First-principles data

We ran PET-OMAD-S (machine-learned potential) on zinc-blende BP (F-43m, #216) (ε = -3.6% along [001], all other strain components zero) and found that its elastic strain energy is 14.21 meV/atom and its σ (uniaxial, tension positive) is -11.08 GPa. When Mg4CdZnO6 (P-3m1, #164) (ε_[0001] = -0.8%, uniaxial) is calculated with PET-OMat-S (machine-learned potential), the elastic strain energy is 0.525 meV/atom and the σ (uniaxial, tension positive) is -2.002 GPa. When HfMoGe (Pnma, #62) (ε_[010] = +1%, uniaxial) is calculated with SevenNet-l3i5 (machine-learned potential), the elastic strain energy is 0.340 meV/atom and the σ (uniaxial, tension positive) is 0.618 GPa. We ran HISS on In4Ga2As3Sb3 (P3m1, #156) (ε_[1-100] = -1%, uniaxial) and found that its elastic strain energy is 0.315 meV/atom and its σ (uniaxial, tension positive) is -0.611 GPa. When Ag2ZnSnS4 (I-42m, #121) (ε_biax = +0.5% in the (001) plane) is calculated with r2SCAN+rVV10, the elastic strain energy is 0.204 meV/atom and the avg. in-plane stress (+ = tension) is 0.291 GPa. We ran PET-MAD-S 1.6 (machine-learned potential) on K2CaCdSb2 (P-4m2, #115) (ε_[100] = +1.2%, uniaxial) and found that its elastic strain energy is 0.622 meV/atom and its σ (uniaxial, tension positive) is 0.486 GPa. When Cu3AsS4 (I-42m) (+3% uniaxial strain along [100], other dimensions held) is calculated with HSE03, the elastic strain energy is 5.061 meV/atom and the σ (uniaxial, tension positive) is 2.872 GPa. We ran r2SCAN on LN-type ZnTiO3 (ε_[1-100] = +1.6%, uniaxial) and found that its elastic strain energy is 1.832 meV/atom and its σ (uniaxial, tension positive) is 3.516 GPa. When ZnMg3S3Se (R3m, #160) (ε_biax = +0.5% in the (11-20) plane) is calculated with PBEsol, the elastic strain energy is 0.343 meV/atom and the avg. in-plane stress (+ = tension) is 0.489 GPa. When Ge2Si (P-3m1, #164) (ε_biax = -0.75% in the (0001) plane) is calculated with r2SCAN, the elastic strain energy is 1.723 meV/atom and the avg. in-plane stress (+ = tension) is -1.526 GPa. When CdI2-type GeI2 (P-3m1) (+0.75% biaxial strain in the (0001) plane) is calculated with LDA, the elastic strain energy is 0.524 meV/atom and the avg. in-plane stress (+ = tension) is 0.371 GPa. We ran r2SCAN on CuAu-ordered GaAlAs2 (P-4m2, #115) (ε_biax = -1.5% in the (100) plane) and found that its elastic strain energy is 5.466 meV/atom and its avg. in-plane stress (+ = tension) is -2.526 GPa. When SiCN2 (Pmn21, #31) (+3% (001) biaxial strain, out-of-plane dimension fixed) is calculated with MACE-MPA-0 (machine-learned potential), the elastic strain energy is 26.75 meV/atom and the avg. in-plane stress (+ = tension) is 14.43 GPa. We ran PBEsol on CoPS (Pmn21) (+2% uniaxial strain along [100], other dimensions held) and found that its elastic strain energy is 4.936 meV/atom and its σ (uniaxial, tension positive) is 5.967 GPa. We ran GFN1-xTB (tight binding) on rhombohedral Bi2Se3 (R-3m) (+1.2% uniaxial strain along [11-20]) and found that its elastic strain energy is 0.577 meV/atom and its σ (uniaxial, tension positive) is 0.593 GPa. We ran PBEsol on Sr2Lu2Cu2Se3S3 (Cm, #8) (ε = +3% along [010], all other strain components zero) and found that its elastic strain energy is 7.843 meV/atom and its σ (uniaxial, tension positive) is 3.786 GPa. We ran LDA on K2NaIrH6 (Fm-3m, #225) (ε_biax = +1.6% in the (110) plane) and found that its elastic strain energy is 1.280 meV/atom and its avg. in-plane stress (+ = tension) is 1.173 GPa. We ran optPBE-vdW on SrMg2H6 (P-31m) (-1.5% biaxial strain in the (11-20) plane) and found that its elastic strain energy is 1.469 meV/atom and its avg. in-plane stress (+ = tension) is -1.063 GPa. We ran MACE-MPA-0 (machine-learned potential) on Mo2IrRh (P4/mmm) (+2.4% biaxial strain in the (001) plane) and found that its elastic strain energy is 27.94 meV/atom and its avg. in-plane stress (+ = tension) is 11.96 GPa. We ran BEEF-vdW on RuAsP (Pmn21, #31) (ε_biax = +1% in the (001) plane) and found that its elastic strain energy is 3.412 meV/atom and its avg. in-plane stress (+ = tension) is 3.502 GPa. We ran r2SCAN+D3(BJ) on Ca3SiO (Imma) (-1% biaxial strain in the (001) plane) and found that its elastic strain energy is 2.018 meV/atom and its avg. in-plane stress (+ = tension) is -1.606 GPa. When Ba3MoO6 (C2/m, #12) (ε_biax = +1.5% in the (001) plane) is calculated with r2SCAN, the elastic strain energy is 2.476 meV/atom and the avg. in-plane stress (+ = tension) is 1.541 GPa. When wurtzite InP (ε_biax = -4.5% in the (10-10) plane) is calculated with PET-OMAD-S (machine-learned potential), the elastic strain energy is 38.24 meV/atom and the avg. in-plane stress (+ = tension) is -5.465 GPa. We ran r2SCAN on zincblende MgSe (ε_biax = +1.2% in the (111) plane) and found that its elastic strain energy is 2.142 meV/atom and its avg. in-plane stress (+ = tension) is 1.076 GPa. We ran PBEsol on La4O4TeS (Cmmm, #65) (ε_biax = -0.8% in the (100) plane) and found that its elastic strain energy is 1.232 meV/atom and its avg. in-plane stress (+ = tension) is -1.221 GPa. When B3N2P (Imm2) (+3.6% biaxial strain in the (100) plane) is calculated with AM05, the elastic strain energy is 42.15 meV/atom and the avg. in-plane stress (+ = tension) is 23.29 GPa. We ran r2SCAN on AgMg2GaO4 (I-42m, #121) (+2.25% shear deformation between [001] and [100]) and found that its elastic strain energy is 1.079 meV/atom and its shear stress σ_s is 1.218 GPa. When LiZrPtIn (F-43m, #216) (ε_biax = +2% in the (001) plane) is calculated with vdW-DF3-opt2, the elastic strain energy is 6.640 meV/atom and the avg. in-plane stress (+ = tension) is 3.155 GPa. When α-ZnP2 (ε_[001] = -0.75%, uniaxial) is calculated with PBEsol, the elastic strain energy is 0.350 meV/atom and the σ (uniaxial, tension positive) is -0.769 GPa. When PtCl3I (C2/m, #12) (ε_biax = +1.2% in the (001) plane) is calculated with r2SCAN+D3(BJ), the elastic strain energy is 0.861 meV/atom and the avg. in-plane stress (+ = tension) is 0.449 GPa. We ran LDA on ZnHgTi2O6 (R3, #146) (ε_[0001] = -1.2%, uniaxial) and found that its elastic strain energy is 0.808 meV/atom and its σ (uniaxial, tension positive) is -2.006 GPa. When CsHO (Cmc21) (+1.5% biaxial strain in the (001) plane) is calculated with LDA, the elastic strain energy is 1.057 meV/atom and the avg. in-plane stress (+ = tension) is 0.703 GPa.